First-principles data

[r2SCAN+D4] MoWO6 (space group #99): density = 5.59 g/cm³, energy above competing phases = 40 meV/atom
[DFT (r2SCAN)] Sn2LuRbO6 (space group #12): density = 6.21 g/cm³, energy above competing phases = 21 meV/atom, cohesive energy = 5.20 eV/atom
[r2SCAN+rVV10] InCa2N (space group #63): density = 4.01 g/cm³, cohesive energy = 3.84 eV/atom, states at Fermi level = 0.283 per eV per atom; vs observed: InCa2N (orthorhombic): density = 3.915 g/cm³ (single crystal, 160 K, X-ray density from lattice parameters)
[DFT (r2SCAN)] Ru4Ni16Ti3P6 (space group #107): density = 8.10 g/cm³, energy above competing phases = -2 meV/atom, cohesive energy = 5.18 eV/atom, states at Fermi level = 0.57 per eV per atom
[DFT (r2SCAN)] Nb2Zr3Si3N (space group #193): density = 6.50 g/cm³, energy above competing phases = -12 meV/atom, cohesive energy = 6.57 eV/atom, states at Fermi level = 0.50 per eV per atom
[DFT (r2SCAN)] TcP (space group #194): density = 7.62 g/cm³, energy above competing phases = 181 meV/atom, cohesive energy = 5.27 eV/atom, states at Fermi level = 0.67 per eV per atom
[DFT (r2SCAN)] Rh5Sc3Pr4O18 (space group #4), without spin polarization: density = 7.03 g/cm³
[r2SCAN+rVV10] BaTl4I6 (space group #139): density = 6.52 g/cm³, cohesive energy = 2.92 eV/atom
[DFT (r2SCAN)] IrBaSi3 (space group #107): density = 7.09 g/cm³, energy above competing phases = 66 meV/atom, cohesive energy = 5.19 eV/atom, states at Fermi level = 0.34 per eV per atom
[DFT (r2SCAN)] PdGeS (space group #61): density = 6.67 g/cm³, energy above competing phases = 17 meV/atom, cohesive energy = 4.12 eV/atom
[DFT-PBE] BiCuSrTe (space group #129): density = 7.18 g/cm³, energy above competing phases = 235 meV/atom, cohesive energy = 3.16 eV/atom, states at Fermi level = 0.19 per eV per atom
[DFT-PBEsol] ZnSi5P4 (space group I4/m): density = 3.60 g/cm³, states at Fermi level = 0.37 per eV per atom
[DFT (r2SCAN)] TiPN3 (space group #38), without spin polarization: density = 3.15 g/cm³, cohesive energy = 5.46 eV/atom
[DFT (r2SCAN)] SnSbTe2 (space group #166): density = 6.56 g/cm³, energy above competing phases = 136 meV/atom, cohesive energy = 2.64 eV/atom, states at Fermi level = 0.60 per eV per atom
[DFT-PBE] GaAuY (space group #62): density = 9.40 g/cm³, energy above competing phases = -50 meV/atom, cohesive energy = 4.13 eV/atom, states at Fermi level = 0.44 per eV per atom
[DFT (r2SCAN)] Zn2Li3SbO6 (space group #12): density = 5.31 g/cm³, energy above competing phases = 12 meV/atom, cohesive energy = 4.13 eV/atom
[r2SCAN+rVV10] Na2PdCl6 (space group P-31m): density = 2.93 g/cm³, energy above competing phases = 110 meV/atom, cohesive energy = 2.84 eV/atom
[r2SCAN+rVV10] RbTlS2 (space group I4/mcm): density = 5.34 g/cm³, energy above competing phases = -27 meV/atom, cohesive energy = 3.11 eV/atom
[DFT (r2SCAN)] AgLiF4 (space group #140): density = 4.51 g/cm³, energy above competing phases = 32 meV/atom, cohesive energy = 3.18 eV/atom
[r2SCAN+rVV10] ScLi4H3O2 (space group #166): density = 1.91 g/cm³, energy above competing phases = 41 meV/atom, cohesive energy = 3.91 eV/atom
[DFT (r2SCAN)] BaCaCdBiAs (space group Cmc21): density = 5.85 g/cm³, energy above competing phases = 97 meV/atom, cohesive energy = 3.03 eV/atom
[DFT (r2SCAN)] Si3AsP2Cl3 (space group #157): density = 2.47 g/cm³, energy above competing phases = 26 meV/atom, cohesive energy = 3.73 eV/atom
[r2SCAN+rVV10] Pb2TiO4 (space group Fmm2): density = 8.72 g/cm³, energy above competing phases = 72 meV/atom, cohesive energy = 5.37 eV/atom
[DFT (r2SCAN)] Na2GeS3 (space group #36): density = 2.38 g/cm³, energy above competing phases = 24 meV/atom, cohesive energy = 3.46 eV/atom; vs observed: Na2GeS3 (monoclinic, P21/c): density = 2.51 g/cm³